DFT results

## Pb monomer on Al(111)
r2SCAN+rVV10 results
distance to the nearest Al atom (at its lowest site): 2.84 Å
height above the clean surface's outermost atom (at its lowest site): 2.28 Å
magnitude of its Hirshfeld spin moment (at its lowest site): 0.00 μB
energy in the hcp hollow less that in the fcc hollow: 0.006 eV